When ZnO (wurtzite), Ca content 8.33% of cation sites (Zn₄₄Ca₄O₄₈ SQS (one configuration), (0001) film strained biaxially by 0%, homogeneous +P to -P or reverse switching through the layered hexagonal structure) is calculated with r2SCAN meta-GGA (remark: not checked against measurements), the energy barrier to polarisation reversal, ΔEb is 217.6 meV per formula unit, the energy of the switched state referenced to the as-built state, dopants staying on the same sites is 0.0 meV per formula unit and the Ps along c (ΔP/2) is 80.3 μC/cm2.
We ran DFT (PBEsol) on Sr-Zr co-doped wurtzite GaN with 4.17% Sr and 4.17% Zr on the cation sites (zero pressure, single Ga₄₄Sr₂Zr₂N₄₈ SQS realization, uniform (no nucleation or domain walls) switching through the layered hexagonal structure) (remark: not checked against measurements) and found that its energy barrier to polarisation reversal, ΔEb is 403.0 meV per formula unit, its energy of the switched state referenced to the as-built state, dopants staying on the same sites is 6.3 meV per formula unit and its Ps along c (ΔP/2) is 128.3 μC/cm2.
We ran DFT-LDA on wurtzite GaN with Sr on 8.33% of the cation sites and Si on 8.33% of the cation sites (stress-free, one quasi-random Ga40Sr4Si4N48 cell, lowest unconstrained path found for polarization reversal in 48 formula units) (remark: not checked against measurements) and found that its energy barrier to polarisation reversal, ΔEb is 91.5 meV per formula unit.
When w-Al₀.₆₇Sc₀.₃₃N:(Zn,O) with Zn substituting 8.33% of cations and O substituting 8.33% of anions (zero pressure, single Al₂₈Sc₁₆Zn₄N₄₄O₄ SQS realization, uniform (no nucleation or domain walls) switching through the layered hexagonal structure) is calculated with DFT (PBEsol) (remark: not checked against measurements), the energy barrier to polarisation reversal, ΔEb is 63.3 meV per formula unit and the energy of the switched state referenced to the as-built state, dopants staying on the same sites is 16.0 meV per formula unit.